First-principles data

* rock salt magnesium oxide, hydrogen-vacancy pair (H_{i}–V_{O}), charge +1, atom: Mg with 5 O at 2.02 to 2.08 Å, 2.2 Å from the defect: DFT-r2SCAN (remark: the H fills the vacancy) QTAIM atomic charge of Mg in the ground state 1.66 e, Bader charge difference Δq of Mg (defective minus pristine crystal) -0.01 e